| formula | space group | theory | longitudinal wave velocity of the polycrystalline aggregate [km s⁻¹] | isotropic aggregate VS [km s⁻¹] | Debye temperature from elastic constants [K] |
|---|---|---|---|---|---|
| RhCo2Ni | P3m1 | DFT (PBEsol) | 6.241 | 3.326 | 491.3 |
| Hf5ZrAlAs2 | Amm2 | DFT (PBEsol) | 4.543 | 2.527 | 313.1 |
| Sr3CaRh2Ag2N2 | Fmmm | DFT (PBEsol) | 4.548 | 2.515 | 303.3 |
| CaPbMo2O8 | I-4 | DFT (PBEsol) | 4.565 | 2.340 | 325.9 |